amorphous TiO2 with 4.1 OH per 100 Å² of surface, reaction O-H* + HfCpCl3 → O-HfCl3* + CpH (HfCpCl3 = trichloro(cyclopentadienyl)hafnium), at a gas pressure of 10 Pa, in a 1.46 nm² simulation cell / transition-state theory on optB88-vdW//r2SCAN+rVV10 (remark: r2SCAN+rVV10 missed its lab check on sticking probabilities; one patch of a glass that a learned potential made; with estimated vibrations) / log10 of the rate constant from the adsorbed state in s⁻¹ at 250 °C 3.5
wurtzite zinc(II) oxide, interstitial sodium (Na_{i}) diffusion, path: the lowest for long-range travel within one plane, charge +1 / hybrid DFT (HSE06) (remark: not checked against measurements) / migration barrier 0.94 eV
the reaction cyclo[CCCH2CHCCCHCH2]* → CCHCH2CCCH2CHC* on Ir(211) / r2SCAN+rVV10//rev-vdW-DF2 (remark: not checked against measurements) / reaction energy for separately adsorbed reactants and products -0.33 eV
amorphous In-Ga-Zn oxide (In:Ga:Zn = 3:1:2), O atom (neighbours Ga at 1.83 Å (which has 5 O), In at 2.08 Å (5 O), In at 2.11 Å (6 O)), defect-free, quenched sample 2, 1 eV broadening, energy scale calibrated to ZnO's measured peak / LAK with a full core hole on r2SCAN geometries (remark: not checked against measurements; a learned potential made the glass) / peak absorption cross section at the oxygen K edge (1st peak out of 4) 1.13 Mb / absolute height of the 2nd of 4 peaks in the oxygen K-edge absorption spectrum 0.75 Mb / maximum cross-section of the 3rd of 4 peaks in the O K-edge absorption spectrum 0.61 Mb / O K-edge absorption cross section at the 4th of 4 peaks 0.46 Mb
diamond cubic silicon (Fd-3m), H_{i}-C_{Si} associate, charge 0, C3v symmetry, local vibrational mode: the highest of 4, mainly a stretch of C-H / DFT (r2SCAN) / H→D isotope shift of the defect's harmonic vibrational frequency -676.0 1/cm / harmonic H/D frequency ratio with the defect's H replaced by D 1.362 / harmonic vibrational frequency shift on substituting ¹³C for the defect's ¹²C -7.3 1/cm
the gas-phase oxidative addition RhCl(PF3)2 + CH4 → RhH(CH3)Cl(PF3)2 / ωB97X-D3(BJ) / ΔrS(298 K, 1 bar) -134.9 J/(mol K) / reaction zero-point energy change ΔE_ZPE -0.1 kJ mol⁻¹
SiH3N(CH3)2 on δ-Ni2Si(100), Ni-terminated, in the b < a < c axis setting / rev-vdW-DF2 (remark: this method missed its lab check on binding energies; some starts fell apart, so it may be short-lived) / free energy of adsorption with harmonic vibrational contributions at 200 °C and 10 Pa -0.81 eV / free energy of adsorption with harmonic vibrational contributions at 300 °C and 10 Pa -0.51 eV / free energy of adsorption with harmonic vibrational contributions at 400 °C and 10 Pa -0.22 eV
bare Ru(0001), reaction Hf(MeCp)2Me(OMe) → C14H19HfO* + H* (by C-H scission; Hf(MeCp)2Me(OMe) = methoxo(methyl)bis(methylcyclopentadienyl)hafnium) at a full inhibitor layer of bis(dimethylamino)dimethylsilane (bound by SiMe2(NMe2)2 → SiC6H17N2* + ½ H2; 1.9 per nm²), less one molecule per cell,, 1.57 nm² cell / r2SCAN+rVV10 (remark: not checked against measurements) / ΔETS (vs. separated reactants) -0.90 eV / barrier height measured from the adsorbed state 0.53 eV / ΔETS = ETS(with inhibitor) − ETS(without inhibitor), best site on each surface 1.42 eV / reaction energy with the products still adsorbed, referenced to the separated reactants -1.71 eV
gaseous pyridazine / binary-encounter-Bethe (BEB) theory on Hartree-Fock orbitals with an ωB97M-V threshold / total electron-impact ionization cross section at the peak 11.3 Å²
zinc-assisted abstraction MoCl4* + Zn* → MoCl3* + ZnCl* on Mo(110) precovered with 14.3 Zn per nm², 1.12 nm² surface supercell / RPBE//rev-vdW-DF2 (remark: the clean surface's value is doubtful) / difference in gas-referenced transition-state energy between the covered and clean surfaces (covered − clean) 3.66 eV
C_Si–H complex near the interface between SiO2 and the polar faces of 4H-SiC, 0.8 Å inside 4H-SiC from interface 1, SiO2/4H-SiC on the (0001) Si face / hybrid DFT (HSE06) (remark: one site in one model; the passivant doesn't stay bonded at the defect; includes a wider rearrangement of the stack; its depth differs with its charge; this method missed its lab check) / (+3/+1) charge transition level above the VBM of 4H-SiC 0.00 eV
non-crystalline InGaZnO4 formed by cooling at 270 kelvin per picosecond, O atom (bonded to 2 In, 1 Ga and 1 Zn; 2.64 Å from the defect) at interstitial H (charge +1; as a hydroxyl; nearest metals Zn at 2.6 Å, Ga at 2.7 Å, In at 2.7 Å, Zn at 2.7 Å and Zn at 2.8 Å) / LAK on r2SCAN geometries (remark: such values missed their lab check; a learned potential made the glass; the sign means little, as η is near 1) / ¹⁷O QCC (C_Q) 0.66 MHz
aqueous cleavage of the Si-N bond of Si(NH2)3-N(SiH3)2 (a cluster model of silicon nitride) by water (helped by NH4⁺), 3 extra explicit H2O, [etchant] = 1 M, associative pathway / r2SCAN-D4/SMD//B3LYP-D4 (remark: this method missed its lab check; probably overstates the barrier, as another protonated group would leave first; another path, with a much lower barrier, may be taken instead; ωB97M-V's Si-N barriers are far below those from measured etch rates) / Gibbs free energy barrier at 25 °C (largest rise from the reactants or any preceding minimum) 72.5 kJ mol⁻¹ / log10 of the pseudo-first-order Eyring rate constant per bond in s⁻¹ at 25 °C and 1 mol/L etchant 0.1
W(C6H6)2/W(110) / detailed balance with unit sticking on optB88-vdW//rev-vdW-DF2 (remark: the same calculation in rev-vdW-DF2 missed its lab check on binding energies) / base-10 logarithm of the desorption rate constant in s⁻¹ at 200 °C -2.5 / base-10 logarithm of the desorption rate constant in s⁻¹ at 300 °C 0.7 / base-10 logarithm of the desorption rate constant in s⁻¹ at 400 °C 2.9
gas-phase dissociative electron attachment e⁻ + WF5(NHtBu) → WF4(NHtBu)⁻ + F / r2SCAN-D4//ωB97X-D3(BJ) (remark: not checked against measurements) / thermochemical threshold at 0 K 3.52 eV
bare β-Si3N4(0001), band of the C-H stretch of CH3 bonded to C (the 3rd highest in wavenumber of 3 such; one mode per cell) at the reacting site after the step Hf(NEtMe)4 → Hf(NEtMe)3* + NEtMe*, 1.5 nm² cell / rev-vdW-DF2 (remark: not checked against measurements; the product may have lower forms) / surface-normal component of the infrared intensity per cell 14 km/mol
CH3CH2CH2CH on (131)-oriented C54 TiSi2 with a mixed Si/Ti terminating layer (crystal axes chosen so that a < b < c) / rev-vdW-DF2 / d(C_ads–Si_surf), shortest 1.88 Å / d(C_ads–Ti_surf), shortest 2.22 Å / d(H_ads–Ti_surf), shortest 2.01 Å / maximum C–C bond distance in the adsorbate 1.54 Å / C–H bond length in the adsorbate 1.15 Å
amorphous In-Ga-Zn oxide (In:Ga:Zn = 1:3:2), O atom (bonded to 1 In, 1 Ga and 1 Zn; 3.58 Å from the defect) at an O vacancy holding one H (charge -1; as H on metal; the missing O was bonded to 2 In, 1 Ga and 1 Zn; nearest metals Ga at 1.8 Å, In at 1.9 Å, Zn at 2.6 Å, In at 3.0 Å and Ga at 3.6 Å) / LAK on r2SCAN geometries (remark: such values missed their lab check; a learned potential made the glass; it may ionize in a larger cell; metals trap two of the electrons, and in HSE06 such forms are almost never as stable as charge +1) / ¹⁷O QCC (C_Q) 4.85 MHz
otherwise H-terminated Si(001)-(2×1), reaction H* + Cl* → HCl(g) (recombinative desorption) at neighbouring atoms of two dimers in one row (Si-H and Ge-Cl), surface cell area 2.36 nm² / HSE06-D3(BJ)//r2SCAN+rVV10 with a ωB97M-V cluster correction (remark: r2SCAN+rVV10 missed its lab check on barriers; a lower path may exist; the saddle may be that of another motion) / reaction barrier 2.75 eV / reverse reaction barrier relative to the adsorbed product state 0.01 eV
gaseous GeF2Cl, name: chlorodifluorogermyl radical / ωB97M-V//ωB97X-D3(BJ) / Ge 4s AO contribution to the ionized MO (vertical ionization) 32 % / Ge 4p AO contribution to the ionized MO (vertical ionization) 23 % / Cl 3p AO contribution to the ionized MO (vertical ionization) 22 % / F 2p AO contribution to the ionized MO (vertical ionization) 19 % / fraction of the orbital vacated by vertical ionization not spanned by the occupied free-atom shells 5 % / rms radius of the hole orbital for vertical ionization 1.7 Å
non-crystalline In–Ga–Zn oxide with [In]:[Ga]:[Zn] = 2:1:2, In atom (bonded to 5 O and 1 H; to 6 O without the defect; 2.01 Å from the defect) at an O vacancy holding two H (charge +2; as one H on metal and a hydroxyl; the missing O was bonded to 2 In and 2 Zn; nearest metals In at 2.2 Å, In at 2.6 Å, Zn at 2.7 Å, Zn at 3.0 Å and In at 3.8 Å) / HSE06 on r2SCAN geometries (remark: such values missed their lab check, which had only other elements; a learned potential made the glass; the structure isn't a minimum in HSE06) / ¹¹⁵In quadrupolar coupling constant C_Q 208 MHz
Pt adatom on suspended single-layer 1H-MoS2 with a single Re_Mo substitution / r2SCAN+rVV10 (remark: this method missed its lab check; a lower state that displaces an atom of the sheet isn't counted) / E_ads at the most favorable site, referenced to the isolated atom, positive for binding 3.16 eV / relative energy of the deepest site (zero: Pt atom in its bulk) 2.95 eV / energy at the global minimum site vs. adatom on the pristine sheet -0.04 eV
single Al adatom on a free-standing pristine 1T-ZrS2 monolayer, at its landing site / r2SCAN+rVV10 / q_Bader(Al) 1.71 e / atomic moment of aluminum by Hirshfeld analysis 0.56 Bohr magnetons / total spin moment of the cell 1 Bohr magnetons / distance of closest approach between Al and S atoms 2.29 Å
bilayer WSe2 (0° twist, halfway between AbA BcB and AbA CaC), out-of-plane pressure of 2 GPa, stacking labeled bottom to top, anions in uppercase / r2SCAN+rVV10 (remark: not checked against measurements) / total energy (enthalpy under pressure) referenced to AbA BcB stacking 26.31 meV per unit cell / vertical distance between the nearest atomic planes of adjacent layers 3.155 Å